First-principles data

Mg2CdO3 (space group Immm), (010) surface, 4.4 Å film; DFT-PBEsol; electron affinity χ 3.33 eV
CdSiAs2, (11-20) film, about 8 Å thick (on the ordered crystal's own axes), with Bi for the outermost As; DFT (r2SCAN); electron affinity χ 4.22 eV